First-principles data

1. In₃AlP₂Sb₂ (Amm2), ε_[100] = +1%, uniaxial: PET-OMAD-S (machine-learned potential) energy relative to the unstrained cell 0.616 meV/atom, uniaxial stress, positive in tension 0.679 GPa
2. Ba₂CaTaO₆ (C2/m), under biaxial strain of +1% in the (001) plane, other dimensions fixed: MACE-MPA-0 (machine-learned potential) energy relative to the unstrained cell 2.087 meV/atom, mean in-plane stress, positive in tension 2.063 GPa